Task: estimate the DFT-r2SCAN result for H interstitial in amorphous In-Sn-Zn-O (In:Sn:Zn = 4:1:1) (averaged over O sites with 2 In + 1 Zn neighbours) (remark: a learned potential made the glass; not checked against measurements).
Answer: energy offset from the mean O site, q = +1 -0.50 eV